Calculated properties

With optB88-vdW, we obtain for monoclinic Be2Pb2P3Sb in C2 a density of states within about 0.2 eV of the Fermi level of 0.062 states/eV per atom.
Calculations on SrCa3Ga2 in P4mm with HSE06 (remark: doubtful) yield a density of states within about 0.2 eV of the Fermi level of 0.597 states/eV per atom.
Calculations on tetragonal TaNi6Ga in P4/mmm with PBEsol yield a density of states within about 0.2 eV of the Fermi level of 0.218 states/eV per atom.
With HSE06, we obtain for tetragonal CaZrCu2 in P4/mmm a density of states within about 0.2 eV of the Fermi level of 0.820 states/eV per atom.
With optB88-vdW, we obtain for triclinic AgSiF6 in P-1 a density of states within about 0.2 eV of the Fermi level of 0.671 states/eV per atom.
Calculations on orthorhombic Hf2CuAl in Pmmm with PBEsol yield a density of states within about 0.2 eV of the Fermi level of 0.780 states/eV per atom, a mean Fermi velocity of 3.854 10⁵ m/s, a shear modulus (Hill average) of 49.39 GPa, a Young's modulus (Hill average) of 130.8 GPa, a Drude plasma energy (mean over directions) of 4.825 eV and a resistivity times mean free path, ρλ (mean over directions) of 10.03 10⁻¹⁶ Ω m².
With LDA, we obtain for orthorhombic Ti2TaAl3 in Cmmm a density of states within about 0.2 eV of the Fermi level of 0.696 states/eV per atom.
With r2SCAN+SOC, we obtain for LaSc2AlN4 in Pmmm (on the lattice of YSc2AlN4) a density of states within about 0.2 eV of the Fermi level of 0.103 states/eV per atom.
With BEEF-vdW, we obtain for orthorhombic Ti4TaV3Mn2 in Amm2 (+3% uniaxial strain along [100], other dimensions held) a density of states within about 0.2 eV of the Fermi level of 1.550 states/eV per atom, an energy relative to the unstrained cell of 8.734 meV/atom and a uniaxial stress, positive in tension of 6.584 GPa.
Calculations on orthorhombic Ta2Au in Fmmm with PBEsol yield a density of states within about 0.2 eV of the Fermi level of 0.612 states/eV per atom and a mean Fermi velocity of 5.132 10⁵ m/s.
With r²SCAN, we obtain for cubic Ag3AsSe4 in P-43m (-0.8% biaxial strain in the (111) plane) (remark: doubtful) a density of states within about 0.2 eV of the Fermi level of 0.354 states/eV per atom.
With PBEsol, we obtain for tetragonal TaNi in P4/nmm (on the lattice of TaPd) a density of states within about 0.2 eV of the Fermi level of 0.599 states/eV per atom, a mean Fermi velocity of 3.991 10⁵ m/s, a Drude plasma energy (mean over directions) of 4.335 eV, a Drude plasma energy (in the basal plane) of 4.689 eV, a Drude plasma energy (along c) of 3.523 eV and a resistivity times mean free path, ρλ (mean over directions) of 11.56 10⁻¹⁶ Ω m².